Calculated properties

According to r2SCAN, NaLaP₄O₁₂ (space group P2₁/c, No. 14) has a formation energy from the elements of -2.7 eV/atom.

According to r2SCAN, MgSc₂NbN₄ (space group P2/m, No. 10) has a bulk elastic modulus of 226 GPa.

According to r2SCAN+rVV10, Sc₂Po₃ (space group C2/m, No. 12) has a formation energy from the elements of -1.1 eV/atom.

At the r2SCAN level, Fe₄Ir₂GaSi (space group P4̄m2, No. 115) shows a DOS at EF of 0.52 per eV per atom.

At the r2SCAN level, CrAu₇ (space group Fm3̄m, No. 225) shows a Cr local moment of 3.93 μ_B.

According to r2SCAN, Sc4Ir3Zn (space group I4/mmm) has an electron occupation of the 3d subshell per scandium atom of 1.9, a centre of gravity of the occupied Sc 3d states with respect to the Fermi energy of -2.63 eV, an electron occupation of the 5d subshell per iridium atom of 8.1, a centre of gravity of the occupied Ir 5d states with respect to the Fermi energy of -3.00 eV, an electron occupation of the 3d subshell per zinc atom of 9.9 and a centre of gravity of the occupied Zn 3d states with respect to the Fermi energy of -7.53 eV.

According to r2SCAN+rVV10 shifted to the HSE06 gap, K₂PbPaS₄ (space group P2/m, No. 10) has a computed absorption onset relative to the band gap of 0.55 eV, a direct-transition absorption onset at α = 10 × 10⁴ cm⁻¹ of 4.68 eV, a direct-transition absorption coefficient α(589 nm) of 0.00 per μm and a theoretical maximum power conversion efficiency of a 0.5 μm thick solar cell from direct absorption of 9.0 %.

At the r2SCAN level, FeSeS (space group P2₁/c, No. 14) shows an electron density-of-states effective mass of 3.6 m0, a Nc at 300 K of 1.7e+20 cm⁻³, an energy separation to the next conduction band of 0.00 eV, a hole effective mass mh* of 1.3 m0, a m*_DOS,h of 2.0 m0 and a 300 K effective density of valence-band states NV of 7.3e+19 cm⁻³.

According to r2SCAN+rVV10, La₇C₃I₁₀ (space group P1̄, No. 2) has a shortest C–C distance of 1.40 angstrom, a minimum La–C interatomic distance of 2.34 angstrom and a minimum La–I interatomic distance of 3.17 angstrom.

At the r2SCAN+rVV10 shifted to the HSE06 gap level, AuNpO₂(TeO₃)₂ (space group C2/m, No. 12) shows a computed absorption onset relative to the band gap of 0.02 eV, a direct-transition absorption onset at α = 10 × 10⁴ cm⁻¹ of 1.57 eV, a direct-transition absorption coefficient α(589 nm) of 6.6 per μm and a theoretical maximum power conversion efficiency of a 0.5 μm thick solar cell from direct absorption of 30.4 %.

According to r2SCAN, K3AuO2 (space group P42/mnm) has an atomic volume of 22 Å^3/atom.

According to r2SCAN, EuTl2 (space group P63/mmc) has a real part ε1 of the complex permittivity for 633 nm light of -5.2 and an imaginary part of the dielectric constant at a wavelength of 633 nm of 38.